Calculated properties

Crystal & System & Method & Result \\
\hline
zinc-blende AlP & - & DFT (PBEsol) & hole mass (harmonic mean over directions) 0.342 m_e; shear modulus (Hill average) 45.99 GPa; Young's modulus (Hill average) 117.3 GPa; elastic constant C11 128.3 GPa; elastic constant C12 66.13 GPa \\
cubic AlAs & [110] axis strained uniaxially by -3.6% & r2SCAN meta-GGA & hole mass (harmonic mean over directions) 0.275 m_e; energy relative to the unstrained cell 11.80 meV/atom; uniaxial stress, positive in tension -4.627 GPa \\